{"compound": "KCN4HO5", "space_group": "Cc", "method": "r2SCAN meta-GGA", "bulk modulus [GPa]": 18}
{"compound": "monoclinic C11H14N2O7S", "space_group": "#4", "method": "r2SCAN+rVV10", "mean C Bader volume [Å^3]": 7.2, "mean H Bader volume [Å^3]": 5.4, "mean O Bader volume [Å^3]": 16.8, "mean N Bader volume [Å^3]": 12.0, "mean S Bader volume [Å^3]": 6.7}